{"formula": "ordered Mg₂Sn₀.₇₅Ge₀.₂₅", "sg": "Pm3̄m", "xc": "DFT-HSE06", "remark": "doubtful: it includes the strain energy of another functional's geometry", "energy of mixing from Mg2Ge and Mg2Sn in the Fm-3m structure [meV/atom]": 12.75}